DFT-r2SCAN gives the Sr_In defect in ordered In0.5Al0.5P in P-4m2, tetragonal a distance from the Sr atom to its nearest neighbour, P (charge 0) of 2.81 Å, a displacement of the Sr atom from the lattice site (charge 0) of 0.34 Å, a distance from the Sr atom to its nearest neighbour, P (charge -1) of 2.82 Å and a displacement of the Sr atom from the lattice site (charge -1) of 0.03 Å.